The (100) surface of Pb3SnTe4 (Pm-3m) (ending in Pb2Te2 over PbSnTe2, from the bulk band edges) was studied in HSE06, where its ionization potential equals 3.8 eV.